We ran PBEsol on the (110) surface plane of TiIrZn2 (F-43m) (6.5 Å film) (remark: doubtful: the cell's symmetry or starting geometry may have kept it from a lower structure) and found that its work function φ is 4.55 eV. We ran HSE06 on the (10-10) surface plane of IrGa2 (P-62m) (6.1 Å film) and found that its work function φ is 4.82 eV. When the (110) surface plane of Mg4TiPt5 (P4/mmm) (4.1 Å film) is calculated with r²SCAN, the work function φ is 4.14 eV. We ran r2SCAN+SOC on the (11-20) surface of Nb2W3Mo4 (P-3m1) (8.9 Å film) and found that its work function φ is 4.58 eV.